Calculated properties

rev-vdW-DF2 on r²SCAN+rVV10 geometries run on B/h-BN (one atom on a pristine free-standing monolayer) (remark: barely checked against measurements) finished: BE at the most stable site (vs. gas-phase atom, positive if bound) = 0.66 eV